Computed values

clean, 2×1-reconstructed (001) face of silicon, band of the umbrella of SiH3 bonded to Si (mixed with the wag of SiH2 bonded to C and Si; one mode per cell) at the reacting site after the step Si2H6(g) → Si2H5* + H* (at the two atoms of one dimer (bare Si and bare C)), 2.4 nm² supercell by DFT (PBEsol) (remark: not checked against measurements; the product may have lower forms) → out-of-plane IR intensity per cell 1.0 km/mol